Calculated properties

bare Rh(111) surface, surface Rh atom (bonded to 9 Rh, and to C of the adsorbate; 0.1 Å above the adsorbate-free surface's top heavy atom; one of 6 alike) beside reacted W(CO)6 (split into C4O4W (on Rh) and 2 × CO (on Rh)), adsorbed at an areal density of 1.01/nm²
functional: PBEsol ΔSCF on r2SCAN+rVV10 geometries
remark: its lab check passed, but had no case like this; other products may be lower
core-level Rh 3d5/2 binding energy (from the Fermi level, calibrated to one measured line): 306.86 eV
core-level Rh 3d5/2 binding-energy shift (relative to the substrate's own line): -0.36 eV